Computed values

compound; space group; system; functional; remark; work function [eV]
In2Se (10-10); P-3m1, trigonal; 10.5 Å thick; rMS-RPBEl; -; 3.5
Ir2B3 (10-10); P6_3/mmc, hexagonal; 10.7 Å thick; r2SCAN+D3(BJ)-ATM; -; 5.2
Ta2RuSi2 (100); C2/m, monoclinic; 8.6 Å thick; PBEsol; -; 4.3
Hf2Zr2NbN5 (110); I4mm, tetragonal; 9.0 Å thick; HSE03; -; 2.1
BaZnGa (010); Pnma, orthorhombic; 9.7 Å thick; vdW-DF-cx; -; 1.8
Y2RhSi2 (100); P4/mbm, tetragonal; 13.0 Å thick; BLYP; -; 2.7
TaCoNi2; -; film with its surfaces parallel to the (100) planes, roughly 7 angstroms thick; HSE06; -; 4.4
FeCuAl (100); P4/nmm, tetragonal; 5.8 Å thick; SCAN+rVV10; -; 4.0
Pt6Ag5; C2/m; (100) surface, 14.7 Å film; HSE06; -; 5.3
BaPdTe; I41md; (100) surface, 9.2 Å film; r²SCAN; -; 2.8
HT-TiPtGe (010); -; 7.7 Å thick; r²SCAN; -; 4.6
AgCu2Al (100); Pmmn, orthorhombic; 6.4 Å thick; PBEsol; -; 4.8
Ni2CuIn2 (11-20); P3m1, trigonal; 6.3 Å thick; LDA; -; 4.7
Ir2MnTe6 (010); C2/m, monoclinic; 7.9 Å thick; r²SCAN; -; 4.9
Fe2Al (0001); P-3m1, trigonal; 7.6 Å thick; PBEsol; -; 4.0
Sr2Ir; -; film with its surfaces parallel to the (110) planes, ~8 Å thick, outermost Ir replaced by Co; HSE06; doubtful; 2.7